Computed values

formula; symmetry; theory; result
ZrZnAl2; P4/mmm, no. 123; GGA-PBEsol; "density of states within about 0.2 eV of the Fermi energy 0.250 states/eV per atom; direction-averaged Drude plasma frequency 5.523 eV; basal-plane Drude plasma energy ħω_p 5.410 eV; Drude plasma frequency for light polarized along c 5.743 eV; orientationally averaged ρλ figure of merit 14.84 10⁻¹⁶ Ω m²; in-plane ρλ product 15.38 10⁻¹⁶ Ω m²"
Mg3Pd2CuGa3; P-62m, no. 189; r²SCAN; density of states within about 0.2 eV of the Fermi energy 0.338 states/eV per atom